Simulation summary

Crystal & Symmetry & Functional & Onset of direct absorption at 1 per μm [eV] & Theoretical onset above band gap [eV] & Onset of direct absorption at 10 per μm [eV] & Direct absorption at 589 nm [per μm] & Efficiency of an ideal solar cell 0.5 μm thick by direct absorption [%] \\
\hline
KYb(SO$_{4}$)$_{2}$ & P-1 & r2SCAN shifted to the HSE06 gap & 4.07 & 0.03 & 4.29 & 0.00 & 0.0 \\
C$_{8}$H$_{10}$Br$_{2}$N$_{6}$O$_{2}$Zn & P-1 & r2SCAN+rVV10 shifted to the HSE06 gap & 4.52 & 0.03 & 4.53 & 0.00 & 0.0 \\